Formula, Symmetry, Case, Functional, Remark, Surface formation energy [J/m2]
hexagonal ScWCN(112̄8), "P6₃mc, no. 186", -, DFT (r2SCAN), -, 2.83
trigonal Al₃Si₂AsS₂(112̄3), "P3m1, no. 156", -, DFT (r2SCAN), perhaps lowered by a distortion, 0.82
Na2Ca9Sn3O4, Cmmm, (010) surface, r2SCAN+rVV10, -, 0.82
monoclinic YMg₅(001), "P2₁/m, no. 11", -, DFT (r2SCAN), -, 0.78
ThRu2B2, Fddd, (110) surface, DFT (r2SCAN), -, 1.98
monoclinic Be₂NiAl₂GeO₈(001), "P2₁/c, no. 14", -, r2SCAN+U, -, 1.95
TiMnCo, Cmcm, (021) surface, DFT (r2SCAN), -, 2.47
Bi2Te3-type indium sesquitelluride(011̄2), "R3̄m, no. 166", -, r2SCAN+rVV10, perhaps lowered by a distortion, 0.35
ε-Bi2O3, Pccn, (110) surface, DFT (r2SCAN), -, 0.20
Cu3Ta4O12, C2/m, (001) surface, DFT (r2SCAN), may be polar, 1.11
tetragonal Zn₈Be₈TiGe₁₅N₃₂(110), "P4̄, no. 81", -, DFT (r2SCAN), -, 2.02
monoclinic K₃HgInTeS₃(101), "P2₁/c, no. 14", -, DFT (r2SCAN), -, 0.24
orthorhombic Cs₂WO₃(001), "Immm, no. 71", -, r2SCAN+rVV10, -, 0.22
tetragonal Li₇BiS₂(102), "P4₁2₁2, no. 92", -, r2SCAN+rVV10, -, 0.63
orthorhombic Cu₂ThTi₂O₇(100), "Cmcm, no. 63", -, DFT (r2SCAN), -, 0.67
Sc5Zr5N4, P-3m1, (10-13) surface, DFT (r2SCAN), -, 1.66
CsNa2VS4, I-42m, (101) surface, DFT (r2SCAN), -, 0.23
tetragonal Ti₃Cu₄Sn₄(101), "P4̄2m, no. 111", -, DFT (r2SCAN), -, 1.49
tetragonal Li₄MgZn₂S₅(201), "P4̄m2, no. 115", -, DFT (r2SCAN), -, 0.60
orthorhombic PrScS₃(100), "Pnma, no. 62", -, DFT (r2SCAN), -, 0.77
hexagonal Ti₂Au₃C(0001), "P6₃/mmc, no. 194", -, DFT (r2SCAN), -, 0.90
NbCoSn half-Heusler(111), -, nonmagnetic calculation, DFT (r2SCAN), may be polar, 2.17
hexagonal InAlS₃(202̄1), "P6₁, no. 169", -, DFT (r2SCAN), may be polar, 0.56
monoclinic Ta₆Ga₂Ge₉As(101̄), "C2, no. 5", -, DFT-LDA, -, 1.78
monoclinic NaAg₂Mg₂Ga₃S₈(120), "P2, no. 3", -, DFT (r2SCAN), -, 0.53
Al4As2S3, Cmc21, (010) surface, r2SCAN+rVV10, -, 0.74
Ti2CoBeAl2, Cmcm, (110) surface, DFT (r2SCAN), -, 1.76
HgScHf2N2, P63/mmc, (10-10) surface, DFT (r2SCAN), -, 1.67
orthorhombic Nb₃WB₄(013), "Amm2, no. 38", -, DFT (r2SCAN), -, 3.30
K16Hg5Te8, P4/mmm, (100) surface, r2SCAN+rVV10, -, 0.31
TiTaB3, Cmcm, (151) surface, DFT (PBEsol), -, 3.58
trigonal CrRu₁₁AlGe₁₁(101̄1), "P3, no. 143", -, DFT (r2SCAN), -, 1.87